Computed values

Task: estimate the r2SCAN result for tetragonal cobalt(II) selenide (P4/nmm).
Answer: mean local plus induced spin moment per Co atom 1.79 μB

Q: What does r2SCAN give for Co2In3 (C2/m)?
A: The net spin moment is 0.00 μB per atom.

Q: What does r2SCAN+rVV10 give for Sr2Pt3AgBi4 (P-4m2)?
A: The interband ε_2 at 0.5 eV is 56, the interband ε_2 at 0.75 eV is 45, the interband ε_2 at 1 eV is 28, the interband ε_2 at 1.25 eV is 22, the interband ε_2 at 1.5 eV is 20 and the interband ε_2 at 2 eV is 10.

Q: What does r2SCAN give for HfTi2Ni3PdAs4 (Pm)?
A: The nearest-neighbour bond length d(Ni–As) is 2.32 Å, the nearest-neighbour bond length d(Pd–As) is 2.47 Å, the nearest-neighbour bond length d(Ti–As) is 2.48 Å and the nearest-neighbour bond length d(Hf–As) is 2.66 Å.

Task: estimate the r2SCAN+rVV10 result for Mn2Ga2S5 (P-3m1).
Answer: m_h (∥ ab) 0.69 m_0

Task: estimate the r2SCAN+rVV10 result for AuTeI (P21/c).
Answer: V_zz(Te) -34.8 ×10²¹ V/m², asymmetry parameter η of the Te EFG tensor 0.30, V_zz(I) 57.7 ×10²¹ V/m², asymmetry parameter η of the I EFG tensor 0.16, absolute value of the nuclear quadrupole coupling constant of iodine 960 MHz and maximum iodine nuclear quadrupole resonance (NQR) frequency 286 MHz

Task: estimate the r2SCAN result for YFeNi (Imma).
Answer: enthalpy of formation -0.15 eV atom⁻¹

Q: What does r2SCAN give for Y2Zn3Al (Fmmm)?
A: The mean net atomic charge of Y from Bader analysis is 1.61 e, the mean net atomic charge of Zn from Bader analysis is -1.04 e and the mean net atomic charge of Al from Bader analysis is -0.11 e.

Q: What does r2SCAN give for BaNb8O14 (Pbam)?
A: The electron mass parallel to the c-axis is 0.79 m_0, the effective electron mass in the a direction is 1.9 m_0 and the electron effective mass along b is 2.1 m_0.

Q: What does r2SCAN+rVV10 give for BaMg2As2 (Fddd)?
A: The absolute value of the nuclear quadrupole coupling constant of magnesium is 2.68 MHz, the maximum magnesium nuclear quadrupole resonance (NQR) frequency is 0.750 MHz, the V_zz(As) is -2.36 ×10²¹ V/m², the asymmetry parameter η of the As EFG tensor is 0.50, the absolute value of the nuclear quadrupole coupling constant of arsenic is 17.8 MHz and the maximum arsenic nuclear quadrupole resonance (NQR) frequency is 9.24 MHz.

Q: What does HSE06 give for C16H8S4Se4 (P-1)?
A: The theoretical E_g^dir is 3.49 eV and the theoretical SOC-corrected band gap is 3.42 eV.

Q: What does r2SCAN+rVV10 give for Na4MgSi2Te6 (C2)?
A: The ⟨V_Bader⟩(Na) is 10.3 Å³, the ⟨V_Bader⟩(Mg) is 7.0 Å³, the ⟨V_Bader⟩(Si) is 15.8 Å³ and the ⟨V_Bader⟩(Te) is 49.5 Å³.

Task: estimate the r2SCAN+U result for Ba2Sm2Fe4O11 (Cmmm).
Answer: mean net atomic charge of Ba from Bader analysis 1.56 e, mean net atomic charge of Sm from Bader analysis 2.22 e, mean net atomic charge of Fe from Bader analysis 1.84 e and mean net atomic charge of O from Bader analysis -1.36 e

Task: estimate the r2SCAN result for YBiO2S (P3m1).
Answer: in-plane electron effective mass m*_ab 0.60 m_0 and electron mass parallel to the c-axis 0.72 m_0

Q: What does r2SCAN give for BaY4Si3O13 (P63)?
A: The per-atom electron population of the occupied Ba(5p) states is 5.9, the barium 5p band centre (filled states only, valence band top at zero) is -9.98 eV, the per-atom electron population of the occupied Y(4d) states is 1.1, the yttrium 4d band centre (filled states only, valence band top at zero) is -2.74 eV, the per-atom electron population of the occupied Si(3p) states is 0.9 and the silicon 3p band centre (filled states only, valence band top at zero) is -4.10 eV.

Task: estimate the r2SCAN+rVV10 shifted to the HSE06 gap result for C5H8BrCuF2NO2 (P21/m).
Answer: refractive index n_b at 589 nm 1.51, n at 589 nm along the indicatrix axis 16° from the crystallographic c axis 1.72 and refractive index for 589 nm light polarised at an angle of 31° to the a-axis 1.82

Q: What does HSE06 give for Rb2LiYbF6 (Fm-3m)?
A: The theoretical energy band gap is 6.65 eV.

Task: estimate the r2SCAN+rVV10 result for Ag4TiSe4 (I-42m).
Answer: ⟨V_Bader⟩(Ag) 22.7 Å³, ⟨V_Bader⟩(Ti) 10.9 Å³ and ⟨V_Bader⟩(Se) 29.2 Å³

Task: estimate the r2SCAN result for Cu3GeS4 (Pmn21).
Answer: reflectance at 450 nm 22 %, reflectance at 550 nm 23 %, reflectance at 633 nm 18 % and reflectance at 650 nm 17 %

Task: estimate the r2SCAN result for Mn4Ga11 (P-1).
Answer: ⟨V_Bader⟩(Mn) 12.7 Å³ and ⟨V_Bader⟩(Ga) 16.3 Å³

Q: What does r2SCAN+rVV10 shifted to the HSE06 gap give for C24H46Cl2P2Pd (P-1)?
A: The n at 589 nm along the indicatrix axis 42° from the crystallographic c axis is 1.69, the n (λ = 589 nm, E at 48° to b) is 1.73 and the n (λ = 589 nm, E at 51° to b) is 1.79.

Task: estimate the HSE06 result for Cs3NbSe4 (Pnma).
Answer: theoretical energy band gap 2.95 eV

Task: estimate the HSE06 result for Y6Ir2Te3Se (C2/m).
Answer: theoretical energy band gap 0.00 eV

Task: estimate the r2SCAN+rVV10 result for BaSrCdAsP (Cmc21).
Answer: bulk elastic modulus 45 GPa

Task: estimate the r2SCAN result for Cs2AgPbF6 (Fm-3m).
Answer: mean net atomic charge of Cs from Bader analysis 0.92 e, mean net atomic charge of Ag from Bader analysis 1.01 e, mean net atomic charge of Pb from Bader analysis 1.76 e and mean net atomic charge of F from Bader analysis -0.77 e

Task: estimate the r2SCAN result for AgPdSe3 (C2/m).
Answer: V_zz(Ag) 5.83 ×10²¹ V/m² and asymmetry parameter η of the Ag EFG tensor 0.07

Q: What does r2SCAN give for K2NaGa3F12 (R-3m)?
A: The enthalpy of formation is -2.99 eV atom⁻¹.

Q: What does r2SCAN+rVV10 shifted to the HSE06 gap give for K4SiS4 (P42/nmc)?
A: The optical absorption edge at 1 μm⁻¹ (direct transitions only) is 4.50 eV, the theoretical absorption onset relative to the band gap is 0.45 eV, the optical absorption edge at 10 μm⁻¹ (direct transitions only) is 4.99 eV, the α_dir(589 nm) is 0.00 per μm and the ideal PCE at 0.5 μm absorber thickness (direct transitions only) is 0.0 %.

Task: estimate the r2SCAN result for ThPuS4 (P4/mmm).
Answer: per-atom electron population of the occupied S(3p) states 4.5 and sulfur 3p band centre (filled states only, valence band top at zero) -2.16 eV

Q: What does r2SCAN give for Mg5RhPd4 (P4/mmm)?
A: The reflectance at 450 nm is 55 %, the reflectance at 550 nm is 61 %, the reflectance at 633 nm is 66 % and the reflectance at 650 nm is 69 %.

Q: What does r2SCAN+rVV10 give for Rh(NH3)3Cl3 (triamminetrichlororhodium(III)) (P21/m)?
A: The effective mass of holes at 2° to the bc-plane normal is 3.1 m_0, the hole effective mass at 2° from the c axis is 6.6 m_0 and the effective mass of holes in the b direction is 8.0 m_0.

Task: estimate the r2SCAN result for Ti6P2N (C2/m).
Answer: DOS at the Fermi level 0.69 per eV per atom